{"compound": "Y2AsN3", "space_group": "Cm", "method": "TASK", "TASK-calculated energy separation between the lowest direct gap and the fundamental gap [eV]": 1.08}
{"compound": "Zn2NCl", "space_group": "#33", "method": "TASK", "TASK-calculated energy separation between the lowest direct gap and the fundamental gap [eV]": 0.00}
{"compound": "GaBP2", "space_group": "#122", "method": "TASK", "TASK-calculated energy separation between the lowest direct gap and the fundamental gap [eV]": 0.13}
{"compound": "SnTiO3", "space_group": "#87", "method": "TASK", "TASK-calculated energy separation between the lowest direct gap and the fundamental gap [eV]": 0.00}
{"compound": "GaAl6Sb7", "space_group": "R3", "method": "TASK", "TASK-calculated energy separation between the lowest direct gap and the fundamental gap [eV]": 0.42}
{"compound": "SiP", "space_group": "#165", "method": "TASK", "TASK-calculated energy separation between the lowest direct gap and the fundamental gap [eV]": 0.19}
{"compound": "ordered MgSe0.75S0.25", "space_group": "#166", "method": "TASK", "TASK-calculated energy separation between the lowest direct gap and the fundamental gap [eV]": 0.75}
{"compound": "SnPtS4", "space_group": "#164", "method": "TASK", "TASK-calculated energy separation between the lowest direct gap and the fundamental gap [eV]": 0.54}